Computed values

Crystal, Space group, Theory, Result
Sc₄MgPdCu₂, No. 166, r²SCAN, unscreened Drude ħω_p 3.88 eV; smallest principal Drude plasma energy ħω_p 3.35 eV; lowest plasmon frequency 12.74 eV; plasmonic quality factor −ε1/ε2 at 633 nm 0.17; solar absorptance of an opaque sample 42 %; visible light transmittance of a 10 nm film 38 %
La₆CoRuSn₂, No. 139, r²SCAN, unscreened Drude ħω_p 3.90 eV; smallest principal Drude plasma energy ħω_p 3.78 eV; lowest plasmon frequency 11.30 eV; solar absorptance of an opaque sample 46 %; visible light transmittance of a 10 nm film 26 %; spectral width of the hyperbolic regime 0.00 eV